G0W0+BSE gives Sr2HfPbO6 [R3] an Eb (lowest direct exciton) of 0.512 eV and a RI at 589 nm (incl. excitons) of 2.223.
DFT-LDA gives Sn4Ge2Se3Te3 [P2/m] (+1% biaxial strain in the (001) plane, other dimensions held) a theoretical energy band gap of 0.00 eV.
DFT (PBEsol) predicts that Mg2Cd2S3Se [Pmm2] (remark: without LO-TO splitting) has a highest-frequency Γ mode without LO–TO splitting of 340 cm-1.
DFT (r2SCAN) predicts that Cd5Hg3Se6Te2 [R3m] (+0.75% uniaxial strain along [1-100]) (remark: doubtful: the k-mesh, or the interpolation on it, may be too coarse) has a min. Te–1NN distance of 2.786 Å.
DFT-LDA gives Al5GaP5As [No. 25] a harmonic mean of the directional hole effective masses of 0.316 m_e.
r²SCAN+D3(BJ)-ATM predicts that C8H8O2Te2 [P-1] (+1% biaxial strain in the (001) plane) has an average volume per atom of 11.9 Å³ per atom.
DFT (r2SCAN) gives In5CN4 [No. 87] (+2.25% biaxial strain in the (110) plane) a c-axis length of 4.791 Å, a calculated density of 8.040 g/cm^3, a nearest-neighbor distance averaged over all atoms of 2.302 Å, a min. C–1NN distance of 2.325 Å, a maximum first-shell C–neighbour separation r_max of 2.396 Å and an εzz (z normal to the (110) plane) of -1.710 %.
hybrid DFT (HSE06) predicts that Rb2LiAuH6 [No. 139] has a theoretical minimum direct band gap of 3.876 eV and a harmonic mean of the directional hole effective masses of 0.862 m_e.
DFT (r2SCAN) predicts that Mg3PN3 [No. 194] (at 3 GPa) has a theoretical energy band gap of 0.00 eV.
DFT (PBEsol) gives LaZrAs2 [No. 166] an average volume per atom of 23.5 Å³ per atom.
DFT (r2SCAN) gives La4OsRhFe2Si8 [No. 8] (+1.5% biaxial strain in the (001) plane) a maximum first-shell Rh–neighbour separation r_max of 2.411 Å and an εzz (z normal to the (001) plane) of -1.216 %.
DFT (PBEsol) predicts that HMnOI [Cmc21] has a ΔEf of -0.86 eV atom⁻¹.
vdW-DF2 gives Ag2AlGaO4 [No. 12] an electron band mass of 0.41 m_e.
hybrid DFT (HSE06) predicts that Be2GeSiSb4 [No. 82] has a theoretical minimum direct band gap of 1.127 eV.
DFT (r2SCAN) predicts that Mn3STe2 [No. 44] (remark: not the ground state) has an average volume per atom of 28.7 Å³ per atom.
DFT (PBEsol) predicts that CGe2Si5 [Pmm2] has a density of states within about 0.2 eV of the Fermi energy of 0.077 states/eV per atom.
rMS-RPBEl predicts that MnFeCo3Ni3 [No. 38] has a density of states within about 0.2 eV of the Fermi energy of 0.782 states/eV per atom, a spin polarization ratio near the Fermi energy of -37.26 % and a largest local magnetic moment (spin contribution) of 3.198 μ_B.
rev-vdW-DF2 predicts that Se2I [No. 12] has a mean bond length between the I site and its 2 nearest neighbours of 2.903 Å.
DFT (r2SCAN) predicts that Hg4SSeTe2 [No. 82] (+2.4% biaxial strain in the (100) plane, other dimensions held) has a strain energy Es of 10.16 meV atom⁻¹ and a mean in-plane stress (negative in compression) of 2.081 GPa.
PET-OMat-S+D3(BJ) (machine-learned potential) predicts that C12H10Cl2HgN2O4 [No. 2] (-3% biaxial strain in the (001) plane) has a strain energy Es of 1.437 meV atom⁻¹ and a mean in-plane stress (negative in compression) of -0.703 GPa.
DFT (PBEsol) gives Fe5Co2Ge [No. 139] an average volume per atom of 11.3 Å³ per atom.
DFT (r2SCAN) predicts that V2NbGa2 [No. 127] (-2.4% uniaxial strain along [110], other dimensions held) has a density of states within about 0.2 eV of the Fermi energy of 0.458 states/eV per atom, a strain energy Es of 8.748 meV atom⁻¹ and an applied uniaxial stress (σ > 0 for tension) of -8.086 GPa.
DFT (r2SCAN) gives K4Na2SbBi [P-6m2] (-1.2% uniaxial strain along [1-100]) a strain energy Es of 0.545 meV atom⁻¹ and an applied uniaxial stress (σ > 0 for tension) of -0.365 GPa.
DFT (PBEsol) gives In4N2AsSb [No. 156] a ΔEf of 0.19 eV atom⁻¹.